Computed values

La3NiWO6S3 (11-20) [P6_3/m], top layer a half layer of La, then S by r²SCAN → moment within spheres of topmost atoms (Ni) 0.73 μB